Simulation summary

When cubic zirconia(111) on a rhombohedral GST124(0001) substrate is calculated with r²SCAN+rVV10, the work of separation per unit area is 0.36 J m-2, the shortest interatomic distance across the interface is 2.96 angstrom and the interface dipole potential is 0.21 eV. We ran DFT (r2SCAN) on amorphous SiO2/largely crystalline HfO2 with an oxide layer of 75% C and 25% Ag (remark: a learned potential made the glass) and found that its ΔVth is -0.970 V, its added thickness is 3.280 angstrom and its ΔE per cation vs. crystalline oxide is -0.125 eV.